PBEsol on HSE06 geometries gives the H-N pair (Hᵢ–N_O) in monoclinic ZrO₂ in P2₁/c, no. 14 (charge +1, spin 1/2, on the O site with 3 Zr at a mean 2.09 Å, about C1 symmetry, nucleus: Zr with 6 O at 2.10 to 2.22 Å, 1 N at 2.22 Å and 1 H at 2.38 Å, 2.22 Å from the atom with the most spin) (remark: this charge is never the stable one; the isotropic part is numerically unsure by about 3 MHz; the isotropic part lacks core polarization) an a_iso(⁹¹Zr) of 4.75 MHz.